Simulation summary

With r²SCAN, we obtain for B–N–H glass (39 at.% B, 24 at.% N and 37 at.% H, ρ = 2.572 g/cm³) (remark: a learned potential made the glass) a static dielectric constant of 8.099.
Calculations on amorphous Si65Al18B17 oxynitride with 64% N with r²SCAN+rVV10 (remark: a learned potential made the glass) yield a harmonic heat capacity (100 K) of 0.188 J/(g K), a harmonic heat capacity (150 K) of 0.345 J/(g K), a harmonic heat capacity (200 K) of 0.492 J/(g K), a harmonic heat capacity (250 K) of 0.620 J/(g K), a harmonic heat capacity (300 K) of 0.728 J/(g K) and a harmonic heat capacity (400 K) of 0.893 J/(g K).
With r²SCAN+rVV10, we obtain for As29Ge15S46Te10 glass (remark: a learned potential made the glass) a mean Born charge (As) of 1.07 e, a mean Born charge (Ge) of 2.69 e, a mean Born charge (S) of -1.46 e and a mean Born charge (Te) of -0.46 e.
Calculations on Ni on Si's site in amorphous Hf2Si2O5N2 (mean over sites) with r²SCAN (remark: the same calculation in HSE06 failed its lab check in oxides; a learned potential made the glass) yield a transition level above valence band (+1/0) of 0.51 eV, a transition level above valence band (0/-1) of 0.62 eV, a transition level above valence band (-1/-2) of 1.40 eV, a transition level above valence band (-2/-3) of 3.02 eV and a transition level above valence band (+1/-1) of 0.57 eV.